Computed values

Task: estimate the harmonic transition-state theory on optB88-vdW//rev-vdW-DF2 result for the reaction Si2Cl6* → 2 SiCl3* on Ni/Si-terminated NiSi(111) precovered with 5.2 Cl per nm² (1.16 nm² cell) (remark: the same calculation in rev-vdW-DF2 missed its lab check on clean surfaces' barriers; the search may have missed a lower arrangement of the layer; only an estimate, as no saddle converged; may be too fast, as any rise to the separated fragments isn't counted).
Answer: log10 of the forward rate constant in s⁻¹ (200 °C) -16.8, log10 of the forward rate constant in s⁻¹ (300 °C) -11.9, log10 of the forward rate constant in s⁻¹ (400 °C) -8.4 and log10 of the reaction probability per collision from the gas (300 °C, if the layer doesn't block it) -23.3